Computed values

clean TiN (100) facet, reaction [C3H7O]* + MoO2Cl2 → Cl* + [C3H7O]MoO2Cl at a full inhibitor layer of isopropanol (bound by iPrOH → C3H7O* + ½ H2; 5.0 per nm²), less one molecule per cell,, 1.78 nm² cell
functional: r2SCAN+rVV10
Bader partial charge on the reacting Ti atom in the transition-state structure: 1.88 e
Bader partial charge on the reacting O atom in the transition-state structure: -1.18 e
Bader partial charge on the reacting Mo atom in the transition-state structure: 2.30 e
Bader partial charge on the reacting Cl atom in the transition-state structure: -0.64 e